Computed values

Task: estimate the r2SCAN+rVV10 result for Sr3Pd4Bi4 in Immm.
Answer: absorption cross section per particle volume (C<sub>abs</sub>/V) for a small sphere immersed in water, 400 to 700 nm 21 μm²/μm³ and absorption cross section per particle volume (C<sub>abs</sub>/V) for a small sphere immersed in water, 700 to 1350 nm 9.6 μm²/μm³

Q: What does DFT-r2SCAN give for MgPd14Ga in P4/mmm?
A: The absorption cross section per particle volume (C<sub>abs</sub>/V) for a small sphere immersed in water, 400 to 700 nm is 17 μm²/μm³ and the absorption cross section per particle volume (C<sub>abs</sub>/V) for a small sphere immersed in water, 700 to 1350 nm is 3.4 μm²/μm³.

Q: What does DFT-r2SCAN give for Y<sub>2</sub>PtIn<sub>8</sub> in P4/mmm?
A: The absorption cross section per particle volume (C<sub>abs</sub>/V) for a small sphere immersed in water, 400 to 700 nm is 13 μm²/μm³ and the absorption cross section per particle volume (C<sub>abs</sub>/V) for a small sphere immersed in water, 700 to 1350 nm is 4.1 μm²/μm³.

Q: What does DFT-r2SCAN give for La2Rh4GaSn3 in P-4m2?
A: The absorption cross section per particle volume (C<sub>abs</sub>/V) for a small sphere immersed in water, 400 to 700 nm is 21 μm²/μm³ and the absorption cross section per particle volume (C<sub>abs</sub>/V) for a small sphere immersed in water, 700 to 1350 nm is 7.4 μm²/μm³.